Formula & Space group & Case & Method & Result \\
\hline
CuNb2Se6 & - & two-dimensional crystal & PBEsol & D(E) averaged from about 0.4 eV below to about 0.4 eV above EF 0.354 states/eV per atom \\
FeAlSi & #107 & neutral Al vacancy defect (v(Al)), 27-atom cell & TM & D(E) averaged from about 0.4 eV below to about 0.4 eV above EF 0.179 states/eV per atom; electron spin polarization in an energy window around EF 77.84 %; total spin moment per cell 6 μB; maximum local spin moment 0.856 μB \\
Ba2Ga3Si & #69 & - & vdW-DF3-opt1 & D(E) averaged from about 0.4 eV below to about 0.4 eV above EF 0.516 states/eV per atom \\
Ti2NbAl5 & I4/mmm & In substituting for Al (next to 8 Al and 4 Nb), 1 in 25 & r2SCAN & D(E) averaged from about 0.4 eV below to about 0.4 eV above EF 0.549 states/eV per atom \\
Sr3Pd7Si2 & #12 & - & BEEF-vdW & D(E) averaged from about 0.4 eV below to about 0.4 eV above EF 0.398 states/eV per atom \\
FePdNi & #187 & - & AM05 & D(E) averaged from about 0.4 eV below to about 0.4 eV above EF 0.865 states/eV per atom; electron spin polarization in an energy window around EF -56.76 %; maximum local spin moment 2.878 μB \\
YCu2Al2 & #69 & - & r2SCAN & D(E) averaged from about 0.4 eV below to about 0.4 eV above EF 0.459 states/eV per atom \\
CaSc2Zn9 & #12 & neutral Zn vacancy defect (v(Zn)) (site 1 of 4), 36-atom cell & r2SCAN+D3(BJ)-ATM & D(E) averaged from about 0.4 eV below to about 0.4 eV above EF 0.553 states/eV per atom \\